Computed values

## α-quartz SiO2 (P3221), vacancy of Si, net spin 1 μB at charge -1 and 0 μB at charge -2, in a metastable form at charge -2
HISS results
remark: one charge is never the lowest (negative U); such values missed their lab check
photon energy of vertical emission on electron capture at charge -1, if radiative: 2.36 eV
vertical photoionisation energy for electron release from charge state -2: 5.37 eV
vertical emission energy for recombination of a valence band hole with the defect in charge state -2: 3.61 eV
vertical valence-band-to-defect transition energy, initial charge -1: 6.62 eV

## monoclinic HfO2 (P21/c), Na on Hf's site, net spin 2 μB at charge +1 and 1 μB at charge 0
HSE results
remark: the same atoms are lower as another defect; such energies were too low in their lab check
photon energy of vertical emission on electron capture at charge +1, if radiative: 3.53 eV

## diamond cubic Si, S_{Si}–Ni_{i} center, total magnetic moment 0 μB for q = +2 and 1 μB for q = +1
r²SCAN results
remark: such energies were too low in their lab check
photon energy of vertical emission on electron capture at charge +2, if radiative: 0.55 eV
vertical photoionisation energy for electron release from charge state +1: 0.67 eV
vertical emission energy for recombination of a valence band hole with the defect in charge state +1: 0.11 eV
vertical valence-band-to-defect transition energy, initial charge +2: 0.23 eV

## beta-Si3N4, Fe_{i}, N↑ − N↓ equivalent to 2 μB at q = 0 and 3 μB at q = -1, higher-lying local minimum at q = 0
HISS results
remark: a lower electronic state was found; such values missed their lab check
photon energy of vertical emission on electron capture at charge 0, if radiative: 2.42 eV
vertical photoionisation energy for electron release from charge state -1: 4.44 eV
vertical emission energy for recombination of a valence band hole with the defect in charge state -1: 2.18 eV
vertical valence-band-to-defect transition energy, initial charge 0: 4.20 eV

## wurtzite GaN, Mo_{i}, N↑ − N↓ equivalent to 0 μB at q = +4 and 1 μB at q = +3, higher-lying local minimum at q = +3
HISS results
remark: a lower electronic state was found; an unsure charge correction; such values missed their lab check
photon energy of vertical emission on electron capture at charge +4, if radiative: 1.65 eV
vertical valence-band-to-defect transition energy, initial charge +4: 2.41 eV